First-principles data

## rutile TiO2 with 4 Sb for Ti and 1 Ti vacancy in 16 formula units, lowest arrangement found, stress-free, space group C2/m, the ideal rutile cell's axes a ≤ b, single domain at 0 K and fixed strain
DFT-LDA results
remark: the same calculation in r2SCAN+rVV10 missed its lab check; the rutile cell can't hold a distortion that may lower it; undoped rutile TiO2 comes out much too soft
large-signal ε<sub>r</sub> (E ∥ b, ±1 MV/cm): 74.5
induced polarisation along the b axis at 1 MV/cm: 6.51 μC cm⁻²
stored energy density U under an electric field of 1 MV/cm along b: 3.05 J/cm³

## perovskite (SrHfO<sub>3</sub>)_8 cell with 1 O missing and Na occupying 2 of the Sr positions, lowest-energy configuration found, zero stress, space group Pm, pseudocubic axes a ≤ b ≤ c, single-domain response at 0 K and constant strain
GGA-PBEsol results
remark: not checked against measurements
large-signal permittivity along c over ±1 MV/cm: 29.1
induced polarization along c at 1 MV/cm: 2.49 μC cm⁻²
c-axis energy storage density (ESD) at 1 MV/cm: 1.24 J/cm³